First-principles data

Task: estimate the B2GP-PLYP-D3(BJ)//ωB97X-D3(BJ) result for the gas-phase dissociation ZnEt2(AsH3) → ZnEt(AsH3) + C2H5 (remark: not checked against measurements).
Answer: bond dissociation energy (BDE) at 0 K 2.79 eV

Q: What does CCSD(T)//ωB97X-D3(BJ) give for the gas-phase dissociation GaMe2I → GaMe2 + I (remark: not checked against measurements)?
A: The bond dissociation energy (BDE) at 0 K is 3.42 eV.

Task: estimate the r²SCAN-D4//ωB97X-D3(BJ) result for the gas-phase dissociation SiH3(NH2) → SiH3 + NH2 (remark: not checked against measurements).
Answer: bond dissociation energy (BDE) at 0 K 4.05 eV

Task: estimate the CCSD(T)//ωB97X-D3(BJ) result for the gas-phase dissociation MgCpBr → MgBr + Cp (remark: not checked against measurements).
Answer: bond dissociation energy (BDE) at 0 K 3.66 eV

Q: What does B2GP-PLYP-D3(BJ)//ωB97X-D3(BJ) give for the gas-phase dissociation GeMe4 → GeMe3 + CH3 (remark: not checked against measurements)?
A: The bond dissociation energy (BDE) at 0 K is 3.40 eV.

Task: estimate the ωB97M-V//ωB97X-D3(BJ) result for the loss of OH from Bi(OH)2 to give Bi(OH) in the gas phase (remark: not checked against measurements).
Answer: bond dissociation energy (BDE) at 0 K 2.73 eV

Q: What does B2GP-PLYP-D3(BJ)//ωB97X-D3(BJ) give for the reaction IrCl(OH)(g) → Ir(OH)(g) + Cl(g) (remark: not checked against measurements)?
A: The bond dissociation energy (BDE) at 0 K is 3.95 eV.

Q: What does ωB97M-V//ωB97X-D3(BJ) give for the gas-phase dissociation SiH(NHtBu) → SiH + NHtBu (remark: not checked against measurements)?
A: The bond dissociation energy (BDE) at 0 K is 4.38 eV.

Q: What does r²SCAN-D4//ωB97X-D3(BJ) give for the reaction C6F14(g) → CF3CFCF2CF2CF2CF3(g) + F(g) (parent molecule: perfluorohexane) (remark: not checked against measurements)?
A: The bond dissociation energy (BDE) at 0 K is 4.73 eV.

Task: estimate the ωB97M-V//ωB97X-D3(BJ) result for the gas-phase dissociation GeMeCl2 → GeCl2 + CH3 (remark: not checked against measurements).
Answer: bond dissociation energy (BDE) at 0 K 1.22 eV

Q: What does CCSD(T)//ωB97X-D3(BJ) give for the reaction YCl2(SH)(g) → YCl(SH)(g) + Cl(g) (remark: not checked against measurements)?
A: The bond dissociation energy (BDE) at 0 K is 5.36 eV.

Q: What does PBE0-D3(BJ)//ωB97X-D3(BJ) give for the gas-phase dissociation HfCl(NMe2)2 → Hf(NMe2)2 + Cl (remark: not checked against measurements)?
A: The bond dissociation energy (BDE) at 0 K is 5.31 eV.

Task: estimate the PBE0-D3(BJ)//ωB97X-D3(BJ) result for the Ag + S dissociation channel of the isolated AgS molecule (remark: not checked against measurements).
Answer: bond dissociation energy (BDE) at 0 K 2.30 eV

Q: What does ωB97M-V//ωB97X-D3(BJ) give for the gas-phase dissociation WOCl4(PMe3) → WCl4(PMe3) + O (remark: not checked against measurements)?
A: The bond dissociation energy (BDE) at 0 K is 5.25 eV.

Task: estimate the PBE0-D3(BJ)//ωB97X-D3(BJ) result for the loss of NH3 from Fe(CO)3(NH3) to give Fe(CO)3 in the gas phase (remark: not checked against measurements).
Answer: bond dissociation energy (BDE) at 0 K 1.24 eV

Task: estimate the PBE0-D3(BJ)//ωB97X-D3(BJ) result for the gas-phase dissociation OsOCl4 → OsOCl3 + Cl (remark: not checked against measurements).
Answer: bond dissociation energy (BDE) at 0 K 2.34 eV

Q: What does B2GP-PLYP-D3(BJ)//ωB97X-D3(BJ) give for the gas-phase dissociation ZrMeCl2 → ZrMeCl + Cl (remark: not checked against measurements; a ground state's spin is unsure)?
A: The bond dissociation energy (BDE) at 0 K is 5.43 eV.

Q: What does PBE0-D3(BJ)//ωB97X-D3(BJ) give for the gas-phase dissociation EtPO3H2 → CH3CH2P(O)OH + OH (parent molecule: ethylphosphonic acid) (remark: not checked against measurements)?
A: The bond dissociation energy (BDE) at 0 K is 4.93 eV.

Q: What does ωB97M-V//ωB97X-D3(BJ) give for the reaction MnF4(g) → MnF3(g) + F(g) (remark: not checked against measurements)?
A: The bond dissociation energy (BDE) at 0 K is 2.26 eV.

Task: estimate the CCSD(T)//ωB97X-D3(BJ) result for the reaction RuOBr4(g) → RuOBr3(g) + Br(g) (remark: not checked against measurements; some of this molecule's thresholds have a large triples correction).
Answer: bond dissociation energy (BDE) at 0 K 1.22 eV

Q: What does PBE0-D3(BJ)//ωB97X-D3(BJ) give for the gas-phase dissociation Sn(O)H → SnO + H (remark: not checked against measurements)?
A: The bond dissociation energy (BDE) at 0 K is 0.88 eV.

Q: What does B2GP-PLYP-D3(BJ)//ωB97X-D3(BJ) give for the gas-phase dissociation SbEt2 → SbEt + C2H5 (remark: not checked against measurements)?
A: The bond dissociation energy (BDE) at 0 K is 2.06 eV.

Q: What does r²SCAN-D4//ωB97X-D3(BJ) give for the loss of one Cu atom from Cu(NH2) to give NH2 in the gas phase (remark: not checked against measurements)?
A: The bond dissociation energy (BDE) at 0 K is 2.57 eV.

Task: estimate the ωB97M-V//ωB97X-D3(BJ) result for the gas-phase dissociation AlMe2(NiPr2) → AlMe2 + NiPr2 (remark: not checked against measurements).
Answer: bond dissociation energy (BDE) at 0 K 4.08 eV

Task: estimate the r²SCAN-D4//ωB97X-D3(BJ) result for the gas-phase dissociation PtMe(cod) → Pt(cod) + CH3 (cod: 1,5-cyclooctadiene) (remark: not checked against measurements).
Answer: bond dissociation energy (BDE) at 0 K 2.74 eV

Q: What does r²SCAN-D4//ωB97X-D3(BJ) give for the reaction MnOCl(g) → MnCl(g) + O(g) (remark: not checked against measurements)?
A: The bond dissociation energy (BDE) at 0 K is 4.26 eV.

Q: What does r²SCAN-D4//ωB97X-D3(BJ) give for the gas-phase dissociation SiMe3(nBu) → SiMe2(nBu) + CH3 (remark: not checked against measurements)?
A: The bond dissociation energy (BDE) at 0 K is 3.63 eV.

Task: estimate the PBE0-D3(BJ)//ωB97X-D3(BJ) result for the reaction CoF(CO)2(g) → Co(CO)2(g) + F(g) (remark: not checked against measurements; the double hybrid and the other functionals disagree).
Answer: bond dissociation energy (BDE) at 0 K 4.59 eV

Q: What does CCSD(T)//ωB97X-D3(BJ) give for the gas-phase dissociation InEt2Cl → InEt2 + Cl (remark: not checked against measurements)?
A: The bond dissociation energy (BDE) at 0 K is 4.35 eV.

Task: estimate the r²SCAN-D4//ωB97X-D3(BJ) result for the reaction SnHCl3(g) → SnCl3(g) + H(g) (remark: not checked against measurements).
Answer: bond dissociation energy (BDE) at 0 K 2.78 eV

Q: What does ωB97M-V//ωB97X-D3(BJ) give for the reaction ScCl3(OH2)(g) → ScCl2(OH2)(g) + Cl(g) (remark: not checked against measurements)?
A: The bond dissociation energy (BDE) at 0 K is 5.13 eV.

Q: What does PBE0-D3(BJ)//ωB97X-D3(BJ) give for the reaction TaF2(g) → TaF(g) + F(g) (remark: not checked against measurements; a ground state's spin is unsure)?
A: The bond dissociation energy (BDE) at 0 K is 6.65 eV.